compound  space group  theory  mixing enthalpy with respect to Pm In3Ga3As5Sb and Pm In3Ga3P5Sb [meV/atom]
In3Ga3As4PSb  Pm  PBE  3.102